HSE06 predicts that InGa₅Sb₄As₂ [P1] has a theoretical min. direct gap of 0.417 eV and a harmonic average of the effective mass of holes over crystal directions of 0.072 m_0.